First-principles data

At the HISS level, In2Cu2SeSTe2 in C2, monoclinic shows a volume per atom of 26.4 A^3/atom. According to MACE-MPA-0 (machine-learned potential), SnSi6C in P-42m (-1.2% biaxial strain in the (001) plane) has an E_strained − E_unstrained of 1.637 meV/atom and an average in-plane stress (σxx + σyy)/2 (tensile > 0) of -1.153 GPa. At the PET-OMat-S (machine-learned potential) level, NaSbTe2 in R3m shows a volume per atom of 32.9 A^3/atom. According to DFT (r2SCAN), NiAs-type SnPt ((0001) biaxial strain, ε = -1.5%) has a softest optical mode frequency at q = 0 (negative if unstable) of 82.18 cm^-1. At the DFT (PBEsol) level, TaGe2 in Fddd shows a softest optical mode frequency at q = 0 (negative if unstable) of 95.18 cm^-1. At the rVV10 level, PtSnS2Te2 in P2/m, monoclinic (uniaxially strained by -3.6% along [100], zero transverse strain) (remark: doubtful: it relaxed to a cell whose proportions differ from the given one's by over 8%) shows a N(E) within ~0.2 eV of EF of 0.290 states/eV per atom, an E_strained − E_unstrained of 4.319 meV/atom and an applied uniaxial stress (σ > 0 for tension) of -1.543 GPa. According to DFT (LDA), MgAlPSe in R3m has a hole effective mass (harmonic mean over directions) of 0.375 m_e. At the optB86b-vdW level, K4H4TeS3 in P1, triclinic shows a computed band gap of 1.11 eV. According to HISS, VPd3 in Pm-3m (+2.25% uniaxial strain along [111]) (remark: not the ground state; doubtful) has a magnetic moment of 0.69 Bohr magnetons per atom. At the OFR2 level, Ni2CoFe in P4/mmm, tetragonal ((001) biaxial strain, ε = +1%) shows a magnetic moment of 1.42 Bohr magnetons per atom. At the DFT (PBEsol) level, AlHg2CuSe4 in I-4, tetragonal shows a ΔEf of -0.41 eV per atom. At the DFT (PBEsol) level, Sr2CP2BrI in Cm, monoclinic shows a polycrystalline shear wave velocity of 1.203 km/s and a θD^el of 129.9 K. At the DFT (LDA) level, cubic diamond (carbon) (uniaxial strain ε = -1.2% along [111]) shows an E_strained − E_unstrained of 3.307 meV/atom and an applied uniaxial stress (σ > 0 for tension) of -15.45 GPa. At the optB86b-vdW level, ZnIr3W2 in P4/mmm, tetragonal shows a N(E) within ~0.2 eV of EF of 0.481 states/eV per atom. At the r2SCAN+rVV10 level, Ta2Sr4O9 in P6_3/m, hexagonal (lattice fixed to that of Ca4Ta2O9) shows a computed band gap of 4.93 eV. Experiment gives unstrained Ta2Sr4O9 (cubic) a band gap of 4.81 eV (powder). According to hybrid DFT (HSE06), GaMg2NaO4 in I-42m, tetragonal has a volume per atom of 12.4 A^3/atom.